First-principles data

1. SiO<sub>2</sub> (amorphous, 4.1 surface OH per nm²), Cl atom (in Cl3Hf; bonded to Hf; one of 3 alike) of the adsorbed product of the step O-H* + HfCl4 → O-HfCl3* + HCl, 0.69 nm⁻² coverage: r2SCAN ΔSCF on r2SCAN+rVV10 geometries (remark: not checked against measurements; one small patch, and a learned potential made the glass; the surface is metastable, as it has a lower form; the product may have lower forms) chemical shift ΔE<sub>b</sub> of the chlorine 2p3/2 binding energy relative to chlorine bonded to hafnium in HfCl<sub>4</sub> vapour -1.22 eV, Cl 2p3/2 BE shift, initial-state part (reference: Cl bonded to Hf in gas-phase HfCl<sub>4</sub>) -0.68 eV, screening term in ΔE<sub>B</sub>(Cl 2p3/2) relative to Hf-bound Cl in HfCl<sub>4</sub>(g) -0.54 eV
2. clean Ru(0001), ordered monolayer of the carboxylic acid C7H6O2 (R-COOH → RCOO* + ½ H2, R = phenyl): rev-vdW-DF2 (remark: not checked against measurements; a small difference, which magnifies errors) ΔE<sub>rxn</sub> per additional molecule for a coverage change from 3.17 to 3.97 nm⁻² (exothermic if negative) -2.3 eV, ΔE<sub>rxn</sub> per additional molecule for a coverage change from 3.97 to 4.54 nm⁻² (exothermic if negative) -1.4 eV